crystal  symmetry  system  theory  remark  result
CuYSi  P6_3/mmc, #194  -  LDA  -  theoretical band gap 0.0 eV
In4Co  Pm-3m, #221  -  GGA-PBEsol  -  energy of formation 0.1 eV per atom
LaYBi  I4/mmm  (001) surface, 8.9 Å film  GGA-PBEsol  -  work function 2.8 eV
Cu5Ge (100) surface  C2/m, #12  3.8 Å slab  LDA  doubtful: it includes the strain energy of another functional's geometry  surface energy 1.9 J/m²
Cd3HgSeTe3  P3m1  Sb substituting for Te (next to 4 Cd), 1 in 12  r²SCAN  -  lattice constant a 4.545 Å; lattice constant c 15.02 Å; mean distance from the doped site to its 4 nearest neighbours 2.760 Å; change in volume per atom -0.381 %
3C-SiC  F-43m, #216  manganese on the silicon site (Mn_Si), substitution level 1/16  r2SCAN+rVV10  doubtful: it includes the strain energy of another functional's geometry  substitution energy 2.9 eV
PbTl2HgBr4  C2/m, #12  -  GGA-PBEsol  -  shear modulus (Hill average) 7.35 GPa; Young's modulus (Hill average) 19.53 GPa; Poisson's ratio (Hill average) 0.328; longitudinal speed of sound in a polycrystal 1.982 km/s; transverse speed of sound in a polycrystal 1.003 km/s; elastic Debye temperature 105.2 K
Al6Cu2CoRh  P3m1, #156  -  GGA-PBEsol  -  bulk modulus 131 GPa